DFT results

PBEsol gives alpha-Ga2O3 (0001) (space group R-3c, #167) (film thickness 6.7 Å) a specific surface energy of 1.0 J m-2.

LDA predicts that Sc3In2N5 (100) (space group C2/m, #12) (film thickness 14.0 Å) (remark: doubtful: it includes the strain energy of another functional's geometry) has a specific surface energy of 3.2 J m-2.

r²SCAN gives the (10-10) surface of ZrReSi (space group P-62m) (18.0 Å film) (remark: doubtful: it includes the strain energy of another functional's geometry) a specific surface energy of 2.9 J m-2.

EAM (force field) predicts that 2H Cu3Al martensite (100) (film thickness 8.5 Å) has a specific surface energy of 1.2 J m-2.